orthorhombic Ce2Ru2In (space group Cmmm, No. 65)
functional: r2SCAN
G: 30 GPa
modulus of elasticity: 82 GPa

BiCrTeO6 (space group P-31c)
functional: r2SCAN
G: 71 GPa
modulus of elasticity: 185 GPa

tetragonal Nb4CrSi3 (space group I4/mcm, No. 140)
functional: PBEsol
G: 114 GPa
modulus of elasticity: 290 GPa

In2AlAsS3 (space group Cm)
functional: r2SCAN+rVV10
G: 17 GPa
modulus of elasticity: 45 GPa